| Compound | Space group | Theory | Size of the Mo NMR quadrupolar coupling C$_{Q}$ [MHz] | Highest ν$_{NQR}$(Mo) [MHz] | Electric field gradient V$_{zz}$ at B [×10²¹ V/m²] | EFG asymmetry parameter η at the B site | Size of the B NMR quadrupolar coupling C$_{Q}$ [MHz] | Highest ν$_{NQR}$(B) [MHz] |
|---|---|---|---|---|---|---|---|---|
| hexagonal magnesium molybdenum boride (MgMoB4) | P6/mmm | r2SCAN | 0.587 | 0.176 | 0.70 | 0.00 | 0.690 | 0.345 |